DFT results

the gas-phase dissociative electron attachment e⁻ + SnCl2(NH3) → SnCl(NH3)⁻ (as loosely held pieces) + Cl; r2SCAN-D4//ωB97X-D3(BJ) (remark: not checked against measurements); 0 K thermochemical threshold energy: 3.21 eV
an isolated pair of neutral Mo and La atoms, lowest electronic state found, relative to the separate atoms; scalar-relativistic CCSD(T) (remark: not checked against measurements; less sure, as one determinant describes the pair poorly); two-body interaction energy at 0.9 Å separation: 410.1 eV; two-body interaction energy at 2.2 Å separation: -2.229 eV
Al2Cu in I4/mcm, Ga atom occupying a Cu lattice site (Ga_Cu); RPBE on r2SCAN geometries (remark: not checked against measurements); heat of solution of gallium (references: bulk Ga and bulk Cu): 0.68 eV
Cl-covered Ge(001)-2×1, reaction SiH4(g) + Cl* → H* + SiH3Cl(g) (exchange with a surface group; the two bonds swap partners) at a surface Sn atom next to Ge, 2.56 nm² cell; RPBE//r2SCAN+rVV10 (remark: not checked against measurements); adsorption energy before reaction (negative if bound): 0.34 eV; net reaction energy including product desorption, from separated reactants to separated products: -0.15 eV; energy of reaction from isolated reactants to adsorbed products, before any product desorbs: 0.69 eV; desorption energy E_des (gaseous product): -0.84 eV
O_i defect in amorphous In-Ga oxide, cation ratio In:Ga = 1:1, at a site where it rests at charge 0 as a peroxide ion, with O bonded to Ga at 1.97 Å, In at 2.23 Å, In at 2.53 Å, and O bonded to Ga at 1.85 Å, In at 2.34 Å; HSE06 (remark: a learned potential made the glass; not checked against measurements, and a related check on crystals missed; a single hole may be bound too weakly; one site in one model); charge-state transition level (-/0) under the CBM: 0.45 eV; charge-state transition level (2-/-) under the CBM: 1.74 eV; charge-state transition level (-/0) referenced to the VBM: 2.13 eV; charge-state transition level (2-/-) referenced to the VBM: 0.84 eV
gaseous [Sc(iBu)3]2; PBE0-D3(BJ); shortest Sc–C bond distance between the central atom and a ligand: 2.184 angstrom; longest Sc–C distance from central atom to ligand: 2.348 angstrom; IAO atomic charge at the Sc center: 1.24 e; q(Sc) of the central atom from Bader analysis: 1.86 e; spacing between the two central atoms: 3.086 angstrom
a-InGaZnO (In:Ga:Zn = 2:2:1), O atom (bonded to 3 Ga; 3.74 Å from the defect) at interstitial H (charge +1; as a hydroxyl; nearest metals Ga at 2.4 Å, In at 2.5 Å, Ga at 2.5 Å, Zn at 2.6 Å and Ga at 2.9 Å); LAK on r2SCAN geometries (remark: such values missed their lab check; a learned potential made the glass); electric quadrupole coupling constant C_Q of the O-17 nucleus: 3.81 MHz
Si(100)-(2×1), with one H on each dimer atom, reaction Hf(MeCp)2Me2 → Hf(MeCp)2Me* + Me* (opening one of the surface's Si-Si bonds; Hf(MeCp)2Me2 = dimethylbis(methylcyclopentadienyl)hafnium), 1.18 nm² cell, gas at 10 Pa; transition-state theory on rev-vdW-DF2//r2SCAN+rVV10 (remark: this method missed its lab check on sticking probabilities; a lower path may exist; a structure isn't fully relaxed; crowded by its periodic images; with estimated vibrations); log10 of the surface reaction rate constant relative to the adsorbed state, k in s⁻¹, T = 250 °C: -5.2
the reaction Al(CH3)2* + MoF5* → Al(CH3)2F* + MoF4* on Mo(110); rev-vdW-DF2 (remark: this method puts whole depositions too far uphill; a pose with a barely broken bond is lower); ΔE of reaction with adsorbates at infinite separation: -1.03 eV
a-SiO2 functionalized with OH at 4.1 groups/nm², N atom (in a molecule with no bond to the surface; bonded to H, C and Si) of intact adsorbed SiH2(NHtBu)2, adsorbate coverage of 0.69 per nm²; HSE06 ΔSCF on r2SCAN+rVV10 geometries (remark: not checked against measurements; one small patch, and a learned potential made the glass; the surface is metastable, as it has a lower form); core-level N 1s binding-energy shift (relative to N bonded to H, C and Si in gaseous SiH2(NHtBu)2): -0.12 eV
NTi2 in P4_2/mnm, O_i migration, slowest axis, ∥ (001) plane; r2SCAN+rVV10 + harmonic transition-state theory on rescaled r2SCAN geometries and vibrations (remark: not checked against measurements; one saddle of the network is mostly a move of host atoms, with an assumed prefactor); log₁₀ D (D in m²/s) at 100 °C: -47.8; log₁₀ D (D in m²/s) at 400 °C: -29.3; log₁₀ D (D in m²/s) at 800 °C: -20.7; diffusion activation energy Q (from the slope of the Arrhenius plot at 400 °C): 3.07 eV; log10 D0 (D0 in m²/s, T = 400 °C): -6.3
gaseous NH2I, name: iodoamine; B2GP-PLYP-D3(BJ)//ωB97X-D3(BJ); vertical ionization potential: 9.24 eV